Compound, Symmetry, Case, Theory, Remark, Result
Co2FePd8Pt, Pm, -, PBEsol, doubtful, average DOS within approximately ±0.4 eV of the Fermi level 1.116 states/eV per atom; max. atomic spin moment ms 3.206 μB
AlAg, P-3m1, 2 + 2 superlattice, MVS, -, average DOS within approximately ±0.4 eV of the Fermi level 0.234 states/eV per atom
AuHf3, P4/mmm, -, MGGAC, -, average DOS within approximately ±0.4 eV of the Fermi level 0.798 states/eV per atom
NbS4W, R-3m, 1/1 superlattice, rev-vdW-DF2, -, average DOS within approximately ±0.4 eV of the Fermi level 0.449 states/eV per atom
purple plague (Al2Au), -, -, HSE06, -, average DOS within approximately ±0.4 eV of the Fermi level 0.259 states/eV per atom
Mo5Nb, C2/m, -, PBEsol, -, average DOS within approximately ±0.4 eV of the Fermi level 0.555 states/eV per atom; arithmetic mean of the Voigt and Reuss shear moduli 118.5 GPa; isotropic Young's modulus in the Voigt–Reuss–Hill (VRH) scheme 309.3 GPa; frequency of the highest optical mode at Γ in the computed cell 270.8 cm-1; isotropic Poisson ratio (VRH) 0.305; longitudinal sound speed in the polycrystalline material 6.455 km s⁻¹
Ba2Ge4InPt2Sn, P4mm, 1/1 superlattice, MS2, -, average DOS within approximately ±0.4 eV of the Fermi level 0.359 states/eV per atom
CoNiSc2Zn2, Pmma, 2/2 superlattice, PBEsol, -, average DOS within approximately ±0.4 eV of the Fermi level 0.865 states/eV per atom
CaPtSi, P4/nmm, -, HSE06, -, average DOS within approximately ±0.4 eV of the Fermi level 0.426 states/eV per atom
AlCu, Pm-3m, -, r2SCAN, -, average DOS within approximately ±0.4 eV of the Fermi level 0.296 states/eV per atom
Co2PtPdCuSi, Pmm2, 1 + 1 superlattice, BEEF-vdW, -, average DOS within approximately ±0.4 eV of the Fermi level 0.902 states/eV per atom; spin polarisation of the electronic states near the Fermi level -65.85 %; max. atomic spin moment ms 1.321 μB
Cr8InGa, P4/m, 1 + 1 superlattice, LDA, not the ground state; doubtful, average DOS within approximately ±0.4 eV of the Fermi level 0.727 states/eV per atom
GaPd2SiSr, P4/nmm, -, PBEsol, -, average DOS within approximately ±0.4 eV of the Fermi level 0.568 states/eV per atom
HfN2Nb4Zr, P21/m, 2/2 superlattice, r2SCAN, -, average DOS within approximately ±0.4 eV of the Fermi level 0.758 states/eV per atom
CuNiO2, P-4m2, 2/2 superlattice, HSE06, -, average DOS within approximately ±0.4 eV of the Fermi level 0.278 states/eV per atom
GeNiPdPt2Si, P3m1, 3/3 superlattice, r2SCAN, -, average DOS within approximately ±0.4 eV of the Fermi level 0.310 states/eV per atom